{"formula": "scheelite-type BaWO4", "sg": "I41/a", "xc": "DFT (r2SCAN)", "volumetric mass density [g cm⁻³]": 6.33, "formation energy with respect to competing phases [meV/atom]": -91, "E_coh [eV per atom]": 6.44, "expt.": "density 6.4 g/cm³ (tetragonal)"}
{"formula": "SiTeS", "sg": "P21/c, monoclinic", "xc": "r2SCAN+D4", "volumetric mass density [g cm⁻³]": 3.64, "formation energy with respect to competing phases [meV/atom]": 16}
{"formula": "BaPaN2", "sg": "Fd-3m, cubic", "xc": "r2SCAN+rVV10", "volumetric mass density [g cm⁻³]": 9.31, "formation energy with respect to competing phases [meV/atom]": 39, "E_coh [eV per atom]": 6.14, "D(EF) [per eV per atom]": 0.55}
{"formula": "Lu2PtSi3", "sg": "P6/mmm, hexagonal", "xc": "DFT (r2SCAN)", "volumetric mass density [g cm⁻³]": 9.43, "formation energy with respect to competing phases [meV/atom]": -55, "E_coh [eV per atom]": 5.71, "D(EF) [per eV per atom]": 0.31}
{"formula": "Zn3GaS4Cl", "sg": "Cmc21, orthorhombic", "xc": "r2SCAN+rVV10", "volumetric mass density [g cm⁻³]": 3.78, "E_coh [eV per atom]": 3.40}
{"formula": "Cm3TaO7", "sg": "Ama2, orthorhombic", "xc": "DFT (r2SCAN)", "volumetric mass density [g cm⁻³]": 10.82, "formation energy with respect to competing phases [meV/atom]": -25, "E_coh [eV per atom]": 7.04}
{"formula": "Mg7Be15In2Te24", "sg": "P1, triclinic", "case": "spin-paired calculation", "xc": "HSEsol", "volumetric mass density [g cm⁻³]": 4.83}
{"formula": "Ti3N4 (trititanium tetranitride)", "sg": "R-3m, rhombohedral", "xc": "DFT (r2SCAN)", "volumetric mass density [g cm⁻³]": 4.23, "formation energy with respect to competing phases [meV/atom]": 190, "E_coh [eV per atom]": 6.26}
{"formula": "Li4CuGa2AsS8", "sg": "P-42m, tetragonal", "xc": "r2SCAN+rVV10", "volumetric mass density [g cm⁻³]": 3.03, "formation energy with respect to competing phases [meV/atom]": 29, "E_coh [eV per atom]": 3.71}
{"formula": "CsPt4Si4", "sg": "I4/m, tetragonal", "xc": "DFT (r2SCAN)", "volumetric mass density [g cm⁻³]": 10.06, "formation energy with respect to competing phases [meV/atom]": -25, "E_coh [eV per atom]": 5.33, "D(EF) [per eV per atom]": 0.13}
{"formula": "Ni2CuAl", "sg": "Pmma", "xc": "DFT (r2SCAN)", "volumetric mass density [g cm⁻³]": 7.69, "formation energy with respect to competing phases [meV/atom]": 2, "E_coh [eV per atom]": 4.58, "D(EF) [per eV per atom]": 0.23}
{"formula": "K2Hf3Pd9As3P4", "sg": "P-6, hexagonal", "xc": "r2SCAN+rVV10", "volumetric mass density [g cm⁻³]": 9.01, "D(EF) [per eV per atom]": 0.397}
{"formula": "Zr6AgAu2", "sg": "Fmmm, orthorhombic", "xc": "DFT-PBEsol", "volumetric mass density [g cm⁻³]": 9.44, "formation energy with respect to competing phases [meV/atom]": 31, "D(EF) [per eV per atom]": 0.56}
{"formula": "Cd15Be4GaS20", "sg": "P1, triclinic", "xc": "r2SCANh", "volumetric mass density [g cm⁻³]": 4.49}
{"formula": "Sc3InO6", "sg": "Ia-3", "xc": "DFT (r2SCAN)", "volumetric mass density [g cm⁻³]": 4.70, "formation energy with respect to competing phases [meV/atom]": 21, "E_coh [eV per atom]": 6.49}
{"formula": "Cr2MnC2", "sg": "Cmcm, orthorhombic", "xc": "DFT-PBEsol", "volumetric mass density [g cm⁻³]": 7.11, "formation energy with respect to competing phases [meV/atom]": 42, "D(EF) [per eV per atom]": 0.86}